monoclinic tungsten dioxide by B3LYP -> μ_spin(W) 0.00 μB